Calculated properties

Formula	Case	Theory	Remark	log₁₀ of the desorption rate coefficient in s⁻¹ at 200 °C	log₁₀ of the desorption rate coefficient in s⁻¹ at 300 °C	log₁₀ of the desorption rate coefficient in s⁻¹ at 400 °C
CH<sub>2</sub>NCCH adsorbed on CoAl(110) exposing both Al and Co atoms	-	detailed balance with unit sticking on optB88-vdW//rev-vdW-DF2	the same calculation in rev-vdW-DF2 missed its lab check on binding energies	-14.8	-8.9	-4.8
O<sub>2</sub> adsorbed on the Ir(111) surface	-	detailed balance with unit sticking on r²SCAN+rVV10//rev-vdW-DF2	the same calculation in rev-vdW-DF2 missed its lab check on binding energies	0.8	3.6	5.5
CH<sub>3</sub>CH<sub>2</sub>NHCH<sub>3</sub> adsorbed on the Ru(10-15) surface	-	detailed balance with unit sticking on r²SCAN+rVV10//rev-vdW-DF2	the same calculation in rev-vdW-DF2 missed its lab check on binding energies	-4.0	-0.3	2.3
IrF<sub>6</sub> on the silicon-terminated IrSi(011) surface, Miller index referred to axes b < a < c	-	detailed balance with unit sticking on RPBE//rev-vdW-DF2	the same calculation in rev-vdW-DF2 missed its lab check on binding energies	-19.9	-13.7	-9.4
CpH adsorbed on Si-terminated Mo3Si(110)	-	detailed balance with unit sticking on r²SCAN+rVV10//rev-vdW-DF2	the same calculation in rev-vdW-DF2 missed its lab check on binding energies	3.7	6.3	8.1
cyclic adsorbate cyclo[C(CO)CHCHCHCH] on a Rh(211) slab	-	detailed balance with unit sticking on optB88-vdW//rev-vdW-DF2	the same calculation in rev-vdW-DF2 missed its lab check on binding energies	-18.8	-12.1	-7.5
HCHO adsorbed on Mo(321)	-	detailed balance with unit sticking on rev-vdW-DF2	this method missed its lab check on binding energies	-9.2	-4.6	-1.4
TiCpCl3 adsorbed on Si-terminated C49-TiSi2(021) (axes a < c < b)	-	detailed balance with unit sticking on r²SCAN+rVV10//rev-vdW-DF2	the same calculation in rev-vdW-DF2 missed its lab check on binding energies	9.9	11.1	11.9
AlBr<sub>3</sub> on Al-terminated Al<sub>3</sub>Ta(110)	-	detailed balance with unit sticking on r²SCAN+rVV10//rev-vdW-DF2	the same calculation in rev-vdW-DF2 missed its lab check on binding energies	-9.4	-4.9	-1.7
SiBr<sub>3</sub>CH<sub>3</sub> adsorbed on the W(110) surface	-	detailed balance with unit sticking on r²SCAN+rVV10//rev-vdW-DF2	the same calculation in rev-vdW-DF2 missed its lab check on binding energies	5.7	7.5	8.8
SiCl<sub>3</sub>N(C(CH<sub>3</sub>)(NCH<sub>3</sub>))(CH<sub>3</sub>) adsorbate on Ni–Si-terminated NiSi(111)	-	detailed balance with unit sticking on r²SCAN+rVV10//rev-vdW-DF2	the same calculation in rev-vdW-DF2 missed its lab check on binding energies; a lower, chelated state may have been missed	5.2	7.8	9.6
NHNH adsorbed on N-terminated ε-TaN(10-11)	-	detailed balance with unit sticking on RPBE//rev-vdW-DF2	the same calculation in rev-vdW-DF2 missed its lab check on binding energies	-19.8	-13.3	-8.8
Rh(Me-amd)(CO)2 adsorbed on Al/Rh-terminated RhAl(110)	Me-amd: N,N'-dimethylacetamidinate	detailed balance with unit sticking on rev-vdW-DF2	this method missed its lab check on binding energies	-11.5	-6.0	-2.2
NH<sub>3</sub> adsorbed on Al<sub>3</sub>Sc(111) exposing both Al and Sc atoms	-	detailed balance with unit sticking on r²SCAN+rVV10//rev-vdW-DF2	the same calculation in rev-vdW-DF2 missed its lab check on binding energies	4.1	6.0	7.2
SiH3F adsorbed on Ru/Si-terminated CsCl-type RuSi(110)	-	detailed balance with unit sticking on rev-vdW-DF2	this method missed its lab check on binding energies; some starts fell apart, so it may be short-lived	-0.9	2.1	4.2
AlH(CH<sub>3</sub>)Br adsorbed on Al-terminated γ-TiAl(110)	-	detailed balance with unit sticking on r²SCAN+rVV10//rev-vdW-DF2	the same calculation in rev-vdW-DF2 missed its lab check on binding energies; some starts fell apart, so it may be short-lived; the slab's lower magnetic state isn't used	-3.3	0.3	2.8
cyclo[CH(SiCl3)CHCHCHCH] adsorbed on Si-terminated tetragonal MoSi2(112)	-	detailed balance with unit sticking on r²SCAN+rVV10//rev-vdW-DF2	the same calculation in rev-vdW-DF2 missed its lab check on binding energies	-1.6	2.0	4.5
HCl on Si-terminated Mo<sub>5</sub>Si<sub>3</sub>(110)	-	detailed balance with unit sticking on r²SCAN+rVV10//rev-vdW-DF2	the same calculation in rev-vdW-DF2 missed its lab check on binding energies	11.7	12.0	12.2
AlF<sub>3</sub> on Al-terminated RuAl(100)	-	detailed balance with unit sticking on rev-vdW-DF2	this method missed its lab check on binding energies	-11.1	-6.2	-2.8
TaI<sub>5</sub> on Si-terminated TaSi<sub>2</sub>(10-12)	-	detailed balance with unit sticking on r²SCAN+rVV10//rev-vdW-DF2	the same calculation in rev-vdW-DF2 missed its lab check on binding energies; some starts fell apart, so it may be short-lived	-11.8	-6.7	-3.1
N2 adsorbed on Hf/N-terminated HfN(100)	-	detailed balance with unit sticking on optB88-vdW//rev-vdW-DF2	the same calculation in rev-vdW-DF2 missed its lab check on binding energies; the program warned about an electronic state	7.4	8.7	9.5
CH<sub>4</sub> on Al-terminated θ-CuAl<sub>2</sub>(001)	-	detailed balance with unit sticking on optB88-vdW//rev-vdW-DF2	the same calculation in rev-vdW-DF2 missed its lab check on binding energies	11.0	11.1	11.1
NiI2 adsorbed on Ni(111)	-	detailed balance with unit sticking on RPBE//rev-vdW-DF2	the same calculation in rev-vdW-DF2 missed its lab check on binding energies	-8.6	-4.1	-1.0
SiBr4 adsorbed on Si-terminated ZrSi2(021) (axes c < a < b)	-	detailed balance with unit sticking on r²SCAN+rVV10//rev-vdW-DF2	the same calculation in rev-vdW-DF2 missed its lab check on binding energies	11.9	12.6	13.1
Mo/N-terminated β-Mo<sub>2</sub>N(001) with adsorbed CH<sub>4</sub>	-	detailed balance with unit sticking on rev-vdW-DF2	this method missed its lab check on binding energies	11.5	11.8	11.9
O<sub>2</sub> on Si-terminated NbSi<sub>2</sub>(10-12)	-	detailed balance with unit sticking on RPBE//rev-vdW-DF2	the same calculation in rev-vdW-DF2 missed its lab check on binding energies; some starts fell apart, so it may be short-lived	-4.2	-0.6	1.9
adsorbed SiBr<sub>4</sub> on the silicon-terminated (210) surface of TiSi (indexed with b < c < a)	-	detailed balance with unit sticking on r²SCAN+rVV10//rev-vdW-DF2	the same calculation in rev-vdW-DF2 missed its lab check on binding energies	9.0	10.2	11.1
CH<sub>3</sub> adsorbed at the Si-terminated (011) face of MnP-structured RhSi, with axes b < a < c	-	detailed balance with unit sticking on optB88-vdW//rev-vdW-DF2	the same calculation in rev-vdW-DF2 missed its lab check on binding energies	-10.7	-6.1	-2.9
SiH<sub>3</sub>N(CH<sub>3</sub>)<sub>2</sub> on the silicon-terminated PtSi(011) surface, Miller index referred to axes b < a < c	-	detailed balance with unit sticking on optB88-vdW//rev-vdW-DF2	the same calculation in rev-vdW-DF2 missed its lab check on binding energies	3.8	6.3	7.9